Calculated properties

Within band alignment (HSE06, as a correction to r2SCAN), the (10-10) face of langasite-type Ca₃Ga₃TaSi₂O₁₄ (against: SiC) is found to have a barrier for electrons from cubic SiC by HSE06 of 1.48 eV, a barrier for holes from cubic SiC by HSE06 of 2.17 eV and a limiting barrier from cubic SiC by HSE06 at the most stable face of 1.48 eV. The (112) face of ScAlO₃ perovskite (Pnma, orthorhombic) (against: SiC) was studied in band alignment (HSE06, as a correction to r2SCAN), where its barrier for electrons from cubic SiC by HSE06 equals 2.57 eV, its barrier for holes from cubic SiC by HSE06 equals 1.82 eV and its limiting barrier from cubic SiC by HSE06 at the most stable face equals 1.82 eV. Within band alignment (HSE06, as a correction to r2SCAN), the (001) surface of YHfTaO6 (P21/c) (against: SiC) (remark: about 0.5 eV more on a face of like energy) is found to have a barrier for electrons from cubic SiC by HSE06 of 1.81 eV. Within band alignment (HSE06, as a correction to r2SCAN), the (001) surface of NdThGeTaO8 (I-4) (against: SiC) (remark: 4f levels left out) is found to have a barrier for electrons from cubic SiC by HSE06 of 2.14 eV, a barrier for holes from cubic SiC by HSE06 of 1.53 eV and a limiting barrier from cubic SiC by HSE06 at the most stable face of 1.53 eV. Within band alignment (HSE06, as a correction to r2SCAN), the (0001) surface of α-Sr3(PO4)2 (R-3m) (against: SiC) is found to have a barrier for electrons from cubic SiC by HSE06 of 6.39 eV, a barrier for holes from cubic SiC by HSE06 of -1.22 eV and a limiting barrier from cubic SiC by HSE06 at the most stable face of -1.22 eV. Within band alignment (HSE06, as a correction to r2SCAN), the (010) face of ScGaO₃ (Pna2₁, orthorhombic) (remark: a learned potential puts a cut that couldn't be used 0.30 J/m² lower) is found to have a barrier for electrons from cubic SiC by HSE06 of 0.97 eV, a barrier for holes from cubic SiC by HSE06 of 2.18 eV and a limiting barrier from cubic SiC by HSE06 at the most stable face of 0.97 eV. Within band alignment (HSE06, as a correction to r2SCAN), the (010) surface of LaTaO4 (C2/c) (against: SiC) is found to have a barrier for electrons from cubic SiC by HSE06 of 2.09 eV, a barrier for holes from cubic SiC by HSE06 of 1.34 eV and a limiting barrier from cubic SiC by HSE06 at the most stable face of 1.34 eV. The (0001) face of LaHfTaO₆ (P312, trigonal) (against: SiC) was studied in band alignment (HSE06, as a correction to r2SCAN) (remark: about 2.2 eV less on a face of like energy), where its barrier for electrons from cubic SiC by HSE06 equals 4.41 eV. Within band alignment (HSE06, as a correction to r2SCAN), the (001) surface of GaTaO4 (C2/m) (against: SiC) is found to have a barrier for electrons from cubic SiC by HSE06 of 1.97 eV, a barrier for holes from cubic SiC by HSE06 of 1.66 eV and a limiting barrier from cubic SiC by HSE06 at the most stable face of 1.66 eV.